{"formula": "AlSb (aluminum antimonide)", "sg": "F-43m", "case": "lead on the aluminum site, substituted fraction x = 1/27", "xc": "mBEEF", "remark": "doubtful: it includes the strain energy of another functional's geometry", "substitution energy E_sub [eV]": 1.39}